PbSi₆C₃Ge₄ (Cm) by MS1 => DOS within ~0.4 eV of EF 0.167 states/eV per atom
NbAgCu4 (F-43m) by MS1 => V/N 13.1 Å³ per atom
Magnéli phase W₁₀O₂₉, applied [001]–[010] shear of +2.4% by PBEsol (remark: doubtful: the cells may differ in a second way, such as a distortion that only some of them made, so their differences needn't come from the stated change) => total energy per atom referenced to zero strain 1.332 meV per atom
W₂Mo₂CrN₅ (P3m1), -0.75% axial strain in the [0001] direction by LDA => DOS within ~0.2 eV of EF 0.638 states/eV per atom
Zr₄SnC₂Sb (P6̄m2), pressurized to 9 GPa by HSE06 => DOS within ~0.2 eV of EF 0.308 states/eV per atom
Y₃Sc₃RhPbSi (P6̄), -3.6% equibiaxial strain in (0001) by vdW-DF3-opt2 => calculated energy gap 0.00 eV
Li₁₀SnP₂S₁₂ (P4₂mc) by r2SCAN => directionally averaged hole effective mass (harmonic mean) 2.828 mₑ
Fe₅CoZn₂ (Pbam) by r2SCAN => R at 589 nm 65.83 %, index of refraction at 589 nm 2.441, k (589 nm) 4.091, index of refraction at 193 nm 1.418, k (193 nm) 1.806
C2H6Mg (P21/c) by AM05 => me* 0.46 mₑ
Pb₂STe (R3m), +0.5% equibiaxial strain in (0001) by SevenNet-l3i5 (machine-learned potential) => total energy per atom referenced to zero strain 0.281 meV per atom, average in-plane stress (tensile positive) 0.289 GPa
HfSe₃ (P2₁/m), +1.5% strain along the [010] axis, no transverse cell relaxation by r²SCAN+D3(BJ) => total energy per atom referenced to zero strain 2.222 meV per atom, axial stress under uniaxial loading (tensile positive) 2.072 GPa
Rb2ZnGeSe4 (P4/nbm) by HSE06 => calculated energy gap 2.40 eV